Computed values

Task: estimate the r²SCAN+rVV10//rev-vdW-DF2 result for cleavage of hydrogen from surface-bound CH3CHCH2, with CH3CHCH and H both staying adsorbed, on Al3Ti(110) terminated by aluminum (remark: the same calculation in rev-vdW-DF2 missed its lab check).
Answer: activation energy from the adsorbed reactant 0.86 eV and transition-state energy referenced to the vapor-phase reactant 0.43 eV

Q: What does RPBE//rev-vdW-DF2 give for the reaction CHCHCH* → C2H2* + CH* on Ni(111) (remark: the saddle has no imaginary mode on a rigid slab; the barrier may be too low, as DFT didn't follow the whole path)?
A: The activation energy from the adsorbed reactant is 0.81 eV.

Q: What does rev-vdW-DF2 give for SiBr2Cl* → SiBrCl* + Br* on the Si-terminated (10-11) surface of hexagonal MoSi2 (remark: this method missed its lab check; the surface itself rearranges)?
A: The activation energy from the adsorbed reactant is 0.13 eV.

Task: estimate the RPBE//rev-vdW-DF2 result for the elementary step CH3CC* + * → CH2CC* + H* on Ru(10-11).
Answer: activation energy from the adsorbed reactant 0.86 eV

Q: What does r²SCAN+rVV10//rev-vdW-DF2 give for CH3NH(a) → CH3(a) + NH(a) at the Al-terminated RuAl(100) surface (remark: the same calculation in rev-vdW-DF2 missed its lab check)?
A: The activation energy from the adsorbed reactant is 2.41 eV.

Q: What does rev-vdW-DF2 give for the reaction Mo(N(CH3)2)4* → Mo(N(CH3)2)3* + N(CH3)2* on Mo(110) precovered with 3.4 N(CH3)2 per nm² (simulation cell of 1.75 nm² in the surface plane) (remark: this method missed its lab check on clean surfaces' barriers)?
A: The activation energy from the adsorbed reactant is 0.38 eV, the transition-state energy referenced to the vapor-phase reactant is -0.48 eV and the transition-state energy relative to that on the clean surface, both referenced to the gas phase is 3.48 eV.

Task: estimate the rev-vdW-DF2 result for chlorine transfer from adsorbed SiClN(C(CH3)(NCH3))(CH3) to the Si-terminated (111) face of CoSi2 (forming SiN(C(CH3)(NCH3))(CH3)* + Cl*) (remark: this method missed its lab check).
Answer: activation energy from the adsorbed reactant 1.28 eV

Q: What does RPBE//rev-vdW-DF2 give for loss of one H atom from adsorbed CH3C to the surface, forming CH2C* and H*, on Si-terminated WSi2(112) in the tetragonal phase?
A: The activation energy from the adsorbed reactant is 1.34 eV.

Q: What does optB88-vdW//rev-vdW-DF2 give for the surface reaction chd(ads) → cyclo[CH2CHCHCHCHCH](ads) + H(ads) on Rh(211) (chd: 1,3-cyclohexadiene) (remark: the same calculation in rev-vdW-DF2 missed its lab check)?
A: The activation energy from the adsorbed reactant is 0.52 eV and the transition-state energy referenced to the vapor-phase reactant is -2.36 eV.

Q: What does RPBE//rev-vdW-DF2 give for OH* → H* + O* on the Si-terminated IrSi(011) surface (b < a < c setting)?
A: The activation energy from the adsorbed reactant is 1.49 eV.

Task: estimate the rev-vdW-DF2 result for the reaction Al(N(CH3)2)2(Cp)* → Al(N(CH3)2)(Cp)* + N(CH3)2* on Al-terminated γ-TiAl(110) (remark: this method missed its lab check).
Answer: activation energy from the adsorbed reactant 0.39 eV and transition-state energy referenced to the vapor-phase reactant -2.25 eV

Task: estimate the r²SCAN+rVV10//rev-vdW-DF2 result for the elementary step WO2I2* + * → WO2I* + I* on W(110) (remark: the same calculation in rev-vdW-DF2 missed its lab check).
Answer: activation energy from the adsorbed reactant 0.18 eV and transition-state energy referenced to the vapor-phase reactant -5.86 eV